Computed values

[r2SCAN meta-GGA] polar orthorhombic (Pca21) HfO2 with In on 12.5% of the cation sites and Nb on 12.5% of the cation sites, stress-free, one quasi-random Hf24In4Nb4O64 cell, lowest unconstrained path found for polarization reversal in 32 formula units (remark: not checked against measurements; the saddle is unconfirmed): polarization reversal barrier = 27.8 meV per formula unit
[ωB97M-V/SMD//B3LYP-D4] the aqueous cleavage of the Si-N bond of Si(OH)3-NHSi(OH)3 (a cluster model of silicon nitride) by HF with H3O⁺, 3 further explicit waters, etchant at 1 mol/L, its parts already together, associative path (remark: this method missed its lab check): reactant-complex free energy at 25 °C, referenced to the free reactants = 18.6 kJ mol⁻¹, ΔG(INT) vs. separated reactants (adduct, 25 °C) = -30.0 kJ mol⁻¹, Gibbs free energy of TS2 (Si–N bond cleavage) relative to the separated reactants at 25 °C = -6.3 kJ mol⁻¹, relative Gibbs energy of the post-reaction complex (25 °C, separated reactants as zero) = -75.3 kJ mol⁻¹
[ωB97X-D3(BJ)] gaseous ZnEt(NiPr2), name: (diisopropylamido)(ethyl)zinc: ZPE correction = 7.079 eV
[ωB97M-V/SMD//B3LYP-D4] the aqueous cleavage of the Si-N bond of Si(CH3)3-NHSiH3 (a cluster model of SiCN) by HF, 3 further explicit waters, etchant at 1 mol/L, associative path (remark: this method missed its lab check; the change with temperature is unreliable; ωB97M-V's Si-N barriers are far below those from measured etch rates): Gibbs free energy barrier at 80 °C (largest rise from the reactants or any preceding minimum) = 50.2 kJ mol⁻¹, common logarithm of the transition-state theory (TST) rate per bond per second in 1 molar etchant at 80 °C = 5.4
[PBEsol on rescaled r²SCAN geometries] Mo3Si (space group Pm-3n), interstitial H, under 1 bar of H2, if no compound forms (remark: not checked against measurements): log10 of the hydrogen solubility (atoms per host atom) at 100 °C = -16.2, log10 of the hydrogen solubility (atoms per host atom) at 400 °C = -10.3, log10 of the hydrogen solubility (atoms per host atom) at 800 °C = -7.6
[RPBE on rescaled rev-vdW-DF2 geometries] Al-terminated θ-CuAl2(001) with subsurface interstitial H, H coverage 9.6 atoms/nm² (7 per cell), most weakly bound atom at its most stable site 2.15–5 Å below the surface, the rest staying adsorbed (remark: the same calculation in rev-vdW-DF2 missed its lab check on pure metals): energy difference ΔE with respect to H at the surface adsorption site = 0.46 eV
[r2SCAN meta-GGA] rock-salt magnesium oxide, Cu interstitial: Bader charge of the Cu atom in charge state +2 = 0.78 e, Bader charge of the Cu atom in charge state +1 = 0.36 e
[harmonic transition-state theory on optB88-vdW//rev-vdW-DF2] the reaction CHCHCHCH* → CHCHCHC* + H* on Ru(0001) (remark: the same calculation in rev-vdW-DF2 missed its lab check on barriers): lg(k_fwd/s⁻¹) at 200 °C = 11.3, lg(k_fwd/s⁻¹) at 300 °C = 11.7, lg(k_fwd/s⁻¹) at 400 °C = 11.9, log10 of the reverse rate constant in s⁻¹ at 300 °C, per site at unit coverages = 8.0
[HSE06+rVV10 on r²SCAN+rVV10 geometries] one Rh atom on a free-standing h-BN monolayer with a four-atom vacancy (one B atom plus its three nearest neighbors removed), initial adsorption site, periodic layer of 68 atoms per supercell: HOMO energy referenced to vacuum at the atom-bearing face = -5.23 eV, ε_LUMO relative to E_vac on the atom's side = -2.89 eV
[transition-state theory on PBE0-D3(BJ)] the gas-phase reaction Sn(iPr)(NMe2)3 → SnH(NMe2)3 + propene (remark: not checked against measurements): log10(k∞/s⁻¹) at 200 °C = -19.4, log10(k∞/s⁻¹) at 300 °C = -13.6, log10(k∞/s⁻¹) at 400 °C = -9.5
[DFT-LDA] antiparallel bilayer PtSe2 halfway between the AbC AcB and AbC BaC stackings, under a normal load of 4 GPa, stacking sequence read from the bottom, uppercase = anion (remark: not checked against measurements): enthalpy relative to the AbC AcB stacking configuration = 73.03 meV per unit cell, vertical distance between the nearest atomic planes of adjacent layers = 2.494 Å
[PBEsol (partly with r²SCAN force constants) + T-matrix and Boltzmann transport] zinc-blende boron phosphide, Ru-on-B substitution, N_defect = 1e20 cm^-3, charge state +1, free-carrier scattering omitted (remark: the same calculation in r2SCAN missed its lab check on dopants that give free carriers; from a small supercell, whose images affect the defect strongly): lattice thermal conductivity at room temperature with a boundary scattering length of 20 nm = 26.5 W/mK, lattice thermal conductivity at room temperature with a boundary scattering length of 100 nm = 58.4 W/mK, lattice thermal conductivity at room temperature with a boundary scattering length of 1000 nm = 94.3 W/mK
[LAK on r²SCAN geometries] a-In–Ga–Zn–O with cation ratio In:Ga:Zn = 1:1:2, O atom (bonded to 1 In and 3 Zn; 3.09 Å from the defect) at interstitial H (charge +1; as a hydroxyl; nearest metals Ga at 2.3 Å, Zn at 2.4 Å, Ga at 2.7 Å, Zn at 2.9 Å and Ga at 3.6 Å) (remark: such values missed their lab check; a learned potential made the glass): NQCC C_Q for ¹⁷O = 0.66 MHz
[r²SCAN+rVV10//rev-vdW-DF2] solid C8H12O8Si (SMILES CC(=O)O[Si](OC(C)=O)(OC(C)=O)OC(C)=O), molecular crystal, space group P-421c, Z = 2 in the primitive cell (remark: the same calculation in rev-vdW-DF2 missed its lab check on differences between like compounds): static sublimation energy without vibrational contributions = 137.4 kJ mol⁻¹, latent heat of sublimation at 298 K = 132.2 kJ mol⁻¹
[r2SCAN meta-GGA] amorphous In-Ga-Zn oxide (In:Ga:Zn = 1:1:4), O atom (bonded to 2 Ga and 1 Zn at 1.85 to 1.94 Å), defect-free, quenched sample 3 (remark: such values missed their lab check; a learned potential made the glass): NQCC C_Q for ¹⁷O = 5.49 MHz, electric-field-gradient (EFG) asymmetry η = 0.33
[r2SCAN meta-GGA] a-In–Ga–Zn–O with cation ratio In:Ga:Zn = 1:2:1, O atom (bonded to 2 Ga and 1 Zn; 2.76 Å from the defect) at an O vacancy holding one H (charge -1; as H on metal; the missing O was bonded to 3 Ga; nearest metals Ga at 1.4 Å, Zn at 2.0 Å, Ga at 2.3 Å, Zn at 3.0 Å and Ga at 3.2 Å) (remark: such values missed their lab check; a learned potential made the glass; metals trap two of the electrons, and in HSE06 such forms are almost never as stable as charge +1): NQCC C_Q for ¹⁷O = 5.18 MHz, electric-field-gradient (EFG) asymmetry η = 0.73